First-principles data

We ran PET-MAD-S 1.6 (machine-learned potential) on PdRaBr₆ (#166) (remark: without LO-TO splitting) and found that its ω_max(Γ) is 223 cm-1. We ran rVV10 on AlZnIrTi (#216) (remark: without LO-TO splitting) and found that its ω_max(Γ) is 277 cm-1. We ran PET-OMat-S (machine-learned potential) on ZnPtIrTa (#119) (remark: without LO-TO splitting) and found that its ω_max(Γ) is 190 cm-1. We ran BEEF-vdW on BiZnI (#63) (remark: without LO-TO splitting) and found that its ω_max(Γ) is 174 cm-1.